Zr₆Re₂Os in Cmcm, no. 63 | r2SCAN, with independent particles | film's extinction coefficient k at 365 nm 3.34 | film's refractive index n at 365 nm 3.28
3R-molybdenum diselenide | r2SCAN+rVV10 with the gap of HSE06, with independent particles | film's extinction coefficient k at 365 nm 2.25 | film's refractive index n at 365 nm 3.63
Ir2Te5 in Pnnm | r2SCAN+rVV10, with independent particles | film's extinction coefficient k at 365 nm 2.80 | film's refractive index n at 365 nm 3.12
TaVMoSi₆ in P2, no. 3 | r2SCAN, with independent particles | film's extinction coefficient k at 365 nm 2.31 | film's refractive index n at 365 nm 4.01
Ni₃Pt₃Rh₄Ir₂O₁₈ in P3, no. 143 | r2SCAN+U with the gap of HSE06, with independent particles | film's extinction coefficient k at 365 nm 1.89 | film's refractive index n at 365 nm 3.26
CuPdO₂ in Pmna, no. 53 | r2SCAN+U with the gap of HSE06, with independent particles | film's extinction coefficient k at 365 nm 1.20 | film's refractive index n at 365 nm 3.45
Y₃Re₇In₂ in R3̄m, no. 166 | r2SCAN, with independent particles | film's extinction coefficient k at 365 nm 2.75 | film's refractive index n at 365 nm 2.37
Ag₂Te₃ in Fdd2, no. 43 | r2SCAN+rVV10, with independent particles | film's extinction coefficient k at 365 nm 2.17 | film's refractive index n at 365 nm 2.21
W2OsN in P-6m2 | r2SCAN, with independent particles | film's extinction coefficient k at 365 nm 2.85 | film's refractive index n at 365 nm 4.53
Sc₃Hf₆Ir₆PdPt₂Bi₃Sb₆ in P3m1, no. 156 | r2SCAN with the gap of HSE06, with independent particles | film's extinction coefficient k at 365 nm 2.39 | film's refractive index n at 365 nm 4.12
NiPd₃O₆ in Pbam, no. 55 | r2SCAN+U with the gap of HSE06, with independent particles | film's extinction coefficient k at 365 nm 2.02 | film's refractive index n at 365 nm 3.35
luzonite-type InGa₃N₄ | r2SCAN with the gap of HSE06, with independent particles | film's extinction coefficient k at 365 nm 0.32 | film's refractive index n at 365 nm 2.49